We ran r²SCAN on Ir substituting for Ru in Ru2CoNiAl4 (space group Cmmm) (12.5% Ir) and found that its density of states N(E) averaged over approximately E_F ± 0.4 eV is 0.403 states/eV per atom. We ran r²SCAN on cubic Laves phase Ir2Y (remark: doubtful: the average over energy may be far from the value at the Fermi level itself, and can even change the other way) and found that its density of states N(E) averaged over approximately E_F ± 0.4 eV is 0.682 states/eV per atom.